We ran harmonic transition-state theory on optB88-vdW//rev-vdW-DF2 on the elementary step CCHOH* + * → CCHO* + H* on Ru(0001) (remark: the same calculation in rev-vdW-DF2 missed its lab check on barriers) and found that its log10 of the forward rate constant in s⁻¹ (200 °C) is 7.4, its log10 of the forward rate constant in s⁻¹ (300 °C) is 8.4, its log10 of the forward rate constant in s⁻¹ (400 °C) is 9.2 and its log10 of the backward rate constant in s⁻¹ (300 °C, per site at unit coverages) is 6.4.
We ran harmonic transition-state theory on optB88-vdW//rev-vdW-DF2 on the reaction AlH(CH3)2Br* + TiBr3* → Al(CH3)2Br* + TiHBr3* on Al-terminated γ-TiAl(110) (remark: the same calculation in rev-vdW-DF2 missed its lab check on barriers; a bond is so stretched that an adsorbate may be little more than its pieces; close to its periodic image, so may depend on the cell's size; the barrier may be far too high, as the path may not begin at the reactant's lowest pose; only an estimate, as no saddle converged) and found that its log10 of the forward rate constant in s⁻¹ (200 °C, per site at unit coverages) is 7.8, its log10 of the forward rate constant in s⁻¹ (300 °C, per site at unit coverages) is 8.6 and its log10 of the forward rate constant in s⁻¹ (400 °C, per site at unit coverages) is 9.2.
When the elementary step Ni(CH2CHCH2)(CH2CHCH)* → Ni(CH2CHCH2)* + CH2CHCH* on NiAl(110) with mixed Al/Ni termination is calculated with harmonic transition-state theory on RPBE//rev-vdW-DF2 (remark: the saddle has no imaginary mode on a rigid slab), the log10 of the forward rate constant in s⁻¹ (200 °C) is 6.0, the log10 of the forward rate constant in s⁻¹ (300 °C) is 7.2, the log10 of the forward rate constant in s⁻¹ (400 °C) is 8.1 and the log10 of the backward rate constant in s⁻¹ (300 °C, per site at unit coverages) is 8.3.
We ran harmonic transition-state theory on rev-vdW-DF2 on the reaction Mo((CH3)3CN)2(N(CH3)2)2* → Mo((CH3)3CN)2(N(CH3)2)* + N(CH3)2* on Mo(110) precovered with 1.1 (CH3)3CN per nm² (1.75 nm² cell) (remark: this method missed its lab check on clean surfaces' barriers; an adsorbed state may be short-lived; the barrier may be far too high, as the top wasn't joined to the reactant; no saddle, as the path falls straight to the products; may be too fast, as any rise to the separated fragments isn't counted) and found that its log10 of the forward rate constant in s⁻¹ (200 °C) is 10.1, its log10 of the forward rate constant in s⁻¹ (300 °C) is 10.7 and its log10 of the forward rate constant in s⁻¹ (400 °C) is 11.2.
When dissociation of adsorbed MoO2Br2 into MoO2Br* and Br* on Si-terminated Mo3Si(110) is calculated with harmonic transition-state theory on optB88-vdW//rev-vdW-DF2 (remark: the same calculation in rev-vdW-DF2 missed its lab check on barriers; it probably has a faster way to split), the log10 of the forward rate constant in s⁻¹ (200 °C) is 8.2, the log10 of the forward rate constant in s⁻¹ (300 °C) is 9.0, the log10 of the forward rate constant in s⁻¹ (400 °C) is 9.7, the log10 of the backward rate constant in s⁻¹ (300 °C, per site at unit coverages) is 8.8 and the log10 of the reaction probability per collision from the gas (300 °C) is 0.0.
We ran harmonic transition-state theory on rev-vdW-DF2 on the reaction SiCl2SiCl3* → SiCl3* + SiCl2* on Si-terminated C54-TiSi2(111) precovered with 8.8 Si per nm² (1.36 nm² surface supercell) (remark: this method missed its lab check on clean surfaces' barriers; the barrier may be too high, as the path starts above the reactants' lowest state) and found that its log10 of the forward rate constant in s⁻¹ (200 °C) is 2.3, its log10 of the forward rate constant in s⁻¹ (300 °C) is 4.1, its log10 of the forward rate constant in s⁻¹ (400 °C) is 5.4 and its log10 of the backward rate constant in s⁻¹ (300 °C, per site at unit coverages) is 2.0.
We ran harmonic transition-state theory on r²SCAN+rVV10//rev-vdW-DF2 on the elementary step CHNH* → HCN* + H* on the Ru/Si-terminated (110) surface of RuSi in the CsCl structure type (remark: the same calculation in rev-vdW-DF2 missed its lab check on barriers) and found that its log10 of the forward rate constant in s⁻¹ (200 °C) is -0.4, its log10 of the forward rate constant in s⁻¹ (300 °C) is 1.9, its log10 of the forward rate constant in s⁻¹ (400 °C) is 3.6 and its log10 of the backward rate constant in s⁻¹ (300 °C, per site at unit coverages) is 4.0.
We ran harmonic transition-state theory on r²SCAN+rVV10//rev-vdW-DF2 on the reaction Rh(CH3C(O)CC(CH3)O)(acac)2* → Rh(acac)2* + CH3C(O)CC(CH3)O* on Al/Rh-terminated RhAl(110) (acac: acetylacetonate) (remark: the same calculation in rev-vdW-DF2 missed its lab check on barriers; the surface itself rearranges; close to its periodic image, so may depend on the cell's size; the barrier may be too low, as DFT didn't follow the whole path; the barrier may be far too high, as the path may not begin at the reactant's lowest pose; the saddle is mainly another motion than the bond's breaking) and found that its log10 of the forward rate constant in s⁻¹ (200 °C) is 4.0, its log10 of the forward rate constant in s⁻¹ (300 °C) is 6.3 and its log10 of the forward rate constant in s⁻¹ (400 °C) is 7.9.
We ran harmonic transition-state theory on RPBE//rev-vdW-DF2 on SiH2I_ad → SiHI_ad + H_ad on RhSi(011) (MnP-type, Si-terminated, axes b < a < c) and found that its log10 of the forward rate constant in s⁻¹ (200 °C) is 9.6, its log10 of the forward rate constant in s⁻¹ (300 °C) is 10.3, its log10 of the forward rate constant in s⁻¹ (400 °C) is 10.8 and its log10 of the backward rate constant in s⁻¹ (300 °C, per site at unit coverages) is 9.3.
We ran harmonic transition-state theory on optB88-vdW//rev-vdW-DF2 on the reaction Mo(NH2)(CO)3* → Mo(CO)3* + NH2* on Mo/N-terminated β-Mo2N(001) (remark: the same calculation in rev-vdW-DF2 missed its lab check on barriers) and found that its log10 of the forward rate constant in s⁻¹ (200 °C) is 5.4, its log10 of the forward rate constant in s⁻¹ (300 °C) is 6.8, its log10 of the forward rate constant in s⁻¹ (400 °C) is 7.7 and its log10 of the backward rate constant in s⁻¹ (300 °C, per site at unit coverages) is 9.9.
When the decomposition of adsorbed SiI3N(C(CH3)(NCH3))(CH3) to adsorbed SiI2N(C(CH3)(NCH3))(CH3) and adsorbed I over the Co/Si-terminated (100) surface of CoSi is calculated with harmonic transition-state theory on r²SCAN+rVV10//rev-vdW-DF2 (remark: the same calculation in rev-vdW-DF2 missed its lab check on barriers; a lower, chelated state may have been missed; the saddle is mainly another motion than the bond's breaking; the slab's lower magnetic state isn't used), the log10 of the forward rate constant in s⁻¹ (200 °C) is 11.2, the log10 of the forward rate constant in s⁻¹ (300 °C) is 11.6 and the log10 of the forward rate constant in s⁻¹ (400 °C) is 11.9.
We ran harmonic transition-state theory on optB88-vdW//rev-vdW-DF2 on the reaction COOH* → CO* + OH* on Si-terminated PtSi(011) (axes b < a < c) (remark: the same calculation in rev-vdW-DF2 missed its lab check on barriers) and found that its log10 of the forward rate constant in s⁻¹ (200 °C) is 6.0, its log10 of the forward rate constant in s⁻¹ (300 °C) is 7.1, its log10 of the forward rate constant in s⁻¹ (400 °C) is 7.9 and its log10 of the backward rate constant in s⁻¹ (300 °C, per site at unit coverages) is -1.2.